Calculated properties

crystal, space group, functional, width of hyperbolic range [eV], mean interband ε2 from 800 to 2500 nm
CuPtYCa, Amm2, r2SCAN meta-GGA, 0.00, 37
Cu2Al, Cmcm, r2SCAN meta-GGA, 0.00, 24
Mg5Rh2Pt, Pbam, r2SCAN meta-GGA, 0.00, 38
RhPd2Cu, R3m, r2SCAN meta-GGA, 0.00, 56
Ga2PtPd2, Cmc21, r2SCAN meta-GGA, 0.00, 36
Al3Zn4AuSr2, P-4m2, r2SCAN meta-GGA, 0.00, 33
Al11RhLa, C2/m, r2SCAN meta-GGA, 0.00, 78
IrNi2, P-3m1, r2SCAN meta-GGA, 0.00, 52
In12GeBi3, P4/mmm, r2SCAN meta-GGA, 0.00, 69
Y8SiSe3S4, R-3m, r2SCAN meta-GGA, 0.00, 21
IrCaO3, P6322, r2SCAN meta-GGA, 1.44, 0.23
PdRhBaSb2, P4/nmm, r2SCAN meta-GGA, 0.15, 25
CoTaZr, Fddd, r2SCAN meta-GGA, 0.00, 66
Pt2BaGe, Pmmn, r2SCAN meta-GGA, 0.10, 20
Ni4LaGe2, R-3m, r2SCAN meta-GGA, 0.00, 32
In3Ir2Sr4, C2/m, r2SCAN meta-GGA, 0.00, 28
GaIn2Ag, Amm2, r2SCAN meta-GGA, 0.00, 61
Ga2RuV5, P-4m2, r2SCAN meta-GGA, 0.00, 60
In6Mg5Sc, Immm, r2SCAN meta-GGA, 0.00, 55
SnAu2Te3, P-3m1, r2SCAN+rVV10, 0.00, 69
Ca3Pt3Al, Cmcm, r2SCAN meta-GGA, 0.00, 35
In2Pd3Ba, Cmcm, r2SCAN meta-GGA, 0.00, 37
Zn2PdRh, P4/mmm, r2SCAN meta-GGA, 0.00, 20
MnMgSc2, P4/mmm, r2SCAN meta-GGA, 0.00, 28